DFT results

formula & symmetry & case & method & remark & result \\
\hline
amorphous In-Ga-Zn oxide (In:Ga:Zn = 2:1:3) & - & O atom (bonded to 1 In, 1 Ga and 1 Zn; 3.80 Å from the defect) at an O vacancy with one H 2.6 Å away (charge -1; as H on metal; the missing O was bonded to 3 In and 1 Zn; the metals nearest to the vacant site are In at 1.8 Å, Zn at 2.3 Å, In at 2.3 Å, In at 2.6 Å and Zn at 2.8 Å) & r2SCAN & such values missed their lab check; a learned potential made the glass; it may ionize in a larger cell; metals trap two of the electrons, and in HSE06 such forms are almost never as stable as charge +1 & quadrupole coupling C_Q of ¹⁷O -5.60 MHz; field-gradient asymmetry η 0.75 \\
α-cristobalite SiO2(101) with 4.9 single silanols per nm² & - & band of the umbrella of CH3 bonded to N (4 modes per cell) at the reacting site after the step O-SiMe3* + ZrCp(NMe2)3 → O-Zr(C5H5)(NMe2)2* + SiMe3(NMe2) (earlier: SiMe3(NMe2) binds at O-H and loses NMe2 as HNMe2), 1.6 nm² cell & r2SCAN+rVV10 & such values missed their lab check in r2SCAN+rVV10; the product may have lower forms & harmonic wavenumber (intensity-weighted mean) 1440 cm-1; harmonic wavenumber with D in place of H 1078 cm-1 \\
hydroxylated (111)-oriented slab of bixbyite In₂O₃ with 3.4 bridged OH groups per nm² & - & surface O atom (bonded to 3 In; accepting an H bond from N; 0.4 Å below the adsorbate-free surface's top heavy atom) beside reacted Hf(NEtMe)4 (turned into C12H33HfN4 (with H from the slab, on O)), at a coverage of 0.56/nm² & HSE06 ΔSCF on r2SCAN+rVV10 geometries & its lab check passed, but had no case like this; other products may be lower & core-level O 1s binding energy (from the vacuum level of the adsorbate-free surface, calibrated to one measured line) 533.40 eV; core-level O 1s binding-energy shift (relative to the substrate's own line) -0.43 eV \\
wurtzite AlN & P63mc & S on N's site next to Ti on Al's site, charge +1, spin 1/2, about Cs symmetry, nucleus: N with 3 Al at 1.88 to 1.91 Å and 1 Ti at 1.91 Å, 1.91 Å from the atom with the most spin & DD-PBE0 on HSE06 geometries & - & isotropic ¹⁴N hyperfine coupling a -2.88 MHz; axial ¹⁴N hyperfine coupling b (A∥ = a + 2b) 0.26 MHz; quadrupole coupling eQVzz/h of ¹⁴N -1.22 MHz; net spin on the atom (in its Voronoi cell) -0.011 electrons \\
an α-In2Se3-type monolayer of Ga2SeTe2 (Te-Ga-Se-Ga-Te from the bottom) & - & in a form that is polar, but stacked as AbBaC, on the polar form's lattice & PBEsol & not checked against measurements; the gap closes away from the polar form, so it's sensitive to the k-mesh & energy relative to the polar form 23.95 meV per 5-atom cell \\
freestanding (001)-oriented antipolar Pbca ZrO₂ thin film with a thickness of 6 cation layers & - & indexing cell: 10.1 × 5.3 × 5.1 Å, surface substitution: O → 2 F, count on each face: 2 per 53 Å² cell & PBEsol on r2SCAN+rVV10 geometries & not checked against measurements & surface energy (mean of both faces, relative to the crystal and free HF and H2O at 0 K) -0.02 J/m2; energy relative to the bulk monoclinic (P21/c) phase and free HF and H2O at 0 K 35.4 meV per cation; energy of the crystal that it was cut from relative to the bulk monoclinic (P21/c) phase 41.0 meV per cation; magnitude of the difference between its faces' vacuum levels 0.00 eV \\
OH-terminated amorphous InGaZnO₄ (6.9 OH nm⁻²) & - & band of the O-H stretch of OH bonded to Ga and In (one mode per cell) at the reacting site before the step O-HfCl3* + H2O → O-HfCl2(OH)* + HCl (earlier: HfCl4 binds at O-H and loses Cl as HCl), cell covering 1.2 square nanometres & r2SCAN+rVV10 & not checked against measurements; one small patch, and a learned potential made the glass; other bonds also changed, which the equation doesn't show & infrared intensity (per cell, field normal to the surface) 11 km/mol \\
N on O's site near the interface of amorphous HfO2 on amorphous InGaZn4O7 & - & 6.5 Å into the amorphous InGaZn4O7 from interface 2, at a site bonded to 1 Ga + 1 In + 2 Zn & r2SCAN & one site in one model; a metastable level in HSE06; the glass itself may hold the carrier; includes a wider rearrangement of the stack; not converged with the cell's size; an unsure charge correction; the same calculation in HSE06 missed its lab check & transition level above valence band of amorphous InGaZn4O7 (+4/+3) 0.94 eV; transition level above valence band of amorphous InGaZn4O7 (+3/+2) 1.03 eV \\
dissociation of adsorbed Si₃H₈ into SiH₃SiHSiH₃* and H* on Ni-terminated δ-Ni₂Si(100) (lattice parameters b < a < c) bearing 13.4 Si atoms per nm² & - & 1.05 nm² of surface per periodic cell & harmonic transition-state theory on RPBE//rev-vdW-DF2 & - & log10 of the reaction probability per collision from the gas (300 °C) -11.2 \\
unmodified tungsten (110) & - & ordered monolayer of the carboxylic acid C8H8O2 (R-COOH → RCOO* + ½ H2, R = benzyl), 3.54 × 10¹⁴ molecules/cm², 1 per cell & BEEF-vdW on rev-vdW-DF2 geometries & not checked against measurements & reaction energy per molecule (from the uncoated surface and the gas, negative if favourable) -2.20 eV; work function of the uncoated surface 5.05 eV \\
ZrN/ZnO/ZrN stack in short circuit ((0001)-oriented wurtzite film, N-terminated (111) electrodes) & - & film: 8 cation layers, single domain, electrodes: cubic (B1) ZrN strained to film, interfaces: abrupt & PBEsol on r2SCAN+rVV10 geometries & the same calculation in HSE06 missed its lab check; carriers spilled into the film in r2SCAN+rVV10, so barriers and fields reflect a pinned band edge, not the interface & electron barrier (interface that the polarization points away from) 0.89 eV; electron barrier (interface that the polarization points toward) -0.28 eV; hole barrier (interface that the polarization points away from) -0.18 eV; hole barrier (interface that the polarization points toward) 0.99 eV \\
the reaction SiH4* + Cl* → SiH3* + HCl* on Si-terminated TaSi2(10-12) precovered with 9.2 Cl per nm² & - & 1.53 nm² cell & optB88-vdW//rev-vdW-DF2 & the same calculation in rev-vdW-DF2 missed its lab check on clean surfaces' barriers; the surface itself rearranges; an adsorbed state may be short-lived; the layer rearranges into a higher form than its reference, and a lower one may exist; the layer has a lower arrangement that the search missed; the barrier may be too high, as the path starts above the reactants' lowest state; may include a further rebuilding of the surface; the layer is metastable; only an estimate, as no saddle converged & activation barrier from the separately adsorbed reactants 4.01 eV \\
Ga-Zn-O in the amorphous phase (Ga:Zn at. ratio 5:1) & - & O atom (bonded to 2 Ga and 1 Zn at 1.82 to 1.93 Å), pristine structure from quench run 3 & r2SCAN & such values missed their lab check; a learned potential made the glass & quadrupole coupling C_Q of ¹⁷O 5.46 MHz; field-gradient asymmetry η 0.45 \\
baddeleyite-type hafnium(IV) oxide & - & Mg substituting for Hf neighboring Sn substituting for Hf, charge -1, spin 1/2, about C1 symmetry, nucleus: O with 2 Hf at 1.98 to 2.01 Å and 1 Mg at 2.13 Å, 2.73 Å from the atom with the most spin & DD-PBE0 on HSE06 geometries & this charge is never the stable one & isotropic ¹⁷O hyperfine coupling a -4.95 MHz; axial ¹⁷O hyperfine coupling b (A∥ = a + 2b) -6.21 MHz; quadrupole coupling eQVzz/h of ¹⁷O 1.25 MHz; net spin on the atom (in its Voronoi cell) 0.034 electrons \\
4H-carborundum & - & Mg substituting for Si neighboring a C monovacancy, lowest-energy configuration for each charge state & HSE06 & not checked against measurements & relaxation volume (charge +1, Fermi level at the valence band top) 4.1 Å³; relaxation volume (charge +1, Fermi level at the conduction band bottom) 4.5 Å³; slope of the formation energy with tensile biaxial strain in the (001) plane (charge +1, Fermi level at the valence band top) -112 meV/%; slope of the formation energy with tensile strain under uniaxial stress along [100] (charge +1, Fermi level at the valence band top, minimum over orientations) -61 meV/%; slope of the formation energy with tensile strain under uniaxial stress along [100] (charge +1, Fermi level at the valence band top, maximum over orientations) -11 meV/% \\
beta-trisilicon tetranitride & - & Mg substituting for Si neighboring P substituting for Si, lowest-energy configuration for each charge state & HSE06 & not checked against measurements & transition level above valence band (+1/0) 0.09 eV; pressure coefficient of the transition level's height above the valence band (+1/0) -2 meV/GPa; pressure coefficient of the transition level's depth below the conduction band (+1/0) 16 meV/GPa \\
the first transition state in the aqueous cleavage of the Si-Ge bond of Si(OH)2-Ge on an edge of a ten-atom cage cut from silicon and capped with H, as on a (100) face, with Si elsewhere (a cluster model of SiGe) by F⁻ & - & 3 further explicit waters, etchant at 1 mol/L, associative path; at this point: Si-F forms & B3LYP-D4/C-PCM & - & Si-Ge distance (bond to the leaving group) 2.440 Å; magnitude of the imaginary frequency 147 cm-1; Si-F distance (forming bond) 2.267 Å; angle between the forming bond and the bond to the leaving group 174 degrees \\
aqueous conversion of [Ba(H2SiO4)(H2O)8] (distorted capped square antiprismatic, singlet, ligand bound by 1 O, protonated at O ×2) to [Ba(H3SiO4)(OH)(H2O)6] (dodecahedral, singlet, ligand bound by 1 O, protonated at O ×3) & - & balanced by liquid water; ligand, in any protonation state: silicate & LC-ωPBE-D3(BJ)/SMD//B3LYP-D4 with no outer waters & not checked against measurements & standard Gibbs energy change at 25 °C -5.5 kJ/mol \\
Si(110):H (1 H per top Si) & - & etch step (*Si)SiH3 + *Si-H → *Si-*Si + SiH4(g) (SiH4 leaving, with a neighbour's H; once the site has reacted with 2 H2), computational cell spanning 1.25 nm² in the surface plane & RPBE//r2SCAN+rVV10 & r2SCAN+rVV10 missed its lab check on barriers; a higher saddle may lie on the way; the saddle covers only part of the step & activation barrier 0.95 eV \\
HCOOH* → HCOO* + H* on Rh(211) at an hfac precoverage of 1.7 nm⁻² & - & 1.78 nm² cell, hfac: hexafluoroacetylacetonate & rev-vdW-DF2 & this method missed its lab check on clean surfaces' barriers; the layer has a lower arrangement that the search missed; the search may have missed a lower arrangement of the layer & activation barrier from the adsorbed reactant 0.55 eV; reverse activation barrier from the separately adsorbed products 1.26 eV \\
8-formula-unit SrTiO₃ perovskite supercell with 1 Nd substituted for Sr and 1 Al for Ti & - & single SQS realization, relaxed to zero stress then held at constant strain, P1 symmetry, a ≤ b ≤ c in the pseudocubic frame, monodomain state at 0 K & r2SCAN+rVV10 with PBEsol's Born charges and ε∞ & this method missed its lab check; the cell is polar, so this may be a frozen ferroelectric's response; omits the quantum motion that keeps real SrTiO3 non-polar & permittivity between fields of ±1 MV/cm (along a) 137; polarization induced by 1 MV/cm (along a, in the stiffer sense) 10.58 μC/cm²; energy density stored at 1 MV/cm (along a, in the stiffer sense) 4.49 J/cm³; polarization induced by 1 MV/cm (along a, in the softer sense) 13.57 μC/cm²; energy density stored at 1 MV/cm (along a, in the softer sense) 5.34 J/cm³ \\
conversion of adsorbed PtF₂ and adsorbed hydrogen into adsorbed PtF and adsorbed HF on Pt(111) & - & - & optB88-vdW//rev-vdW-DF2 & the same calculation in rev-vdW-DF2 missed its lab check; the path may rise further; only an estimate, as no saddle converged & activation barrier from the separately adsorbed reactants 0.17 eV \\
sapphire (aluminum(III) oxide) & - & vanadium substituting for Al, charge 0, spin 1, about C3 symmetry, nucleus: Al with 6 O at 1.84 to 1.98 Å, 3.24 Å from the atom with the most spin, mean of 3 alike & HSE06 & - & quadrupole coupling eQVzz/h of ²⁷Al 2.36 MHz; field-gradient asymmetry η 0.71; net spin on the atom (in its Voronoi cell) 0.002 electrons; net s spin on the atom (in its PAW sphere) 0.001 electrons; net p spin on the atom (in its PAW sphere) 0.001 electrons; net d spin on the atom (in its PAW sphere) 0.001 electrons \\
V_In close to the interface of Al₂O₃ and In-terminated InP(001) & - & 9.4 Å into the InP from interface 2, the lower cation-terminated (001) face of InP against Al2O3, at a site bonded to 4 P & HISS & one site in one model; the defect moves or rebonds away from this site; the same calculation in HSE06 missed its lab check & transition level above valence band of InP (+1/-3) 1.27 eV \\